Calculated properties

compound	space group	method	calculated minimum vertical band gap [eV]
ordered Ge1.5Si1.5N4	No. 166	GLLB-SC	4.428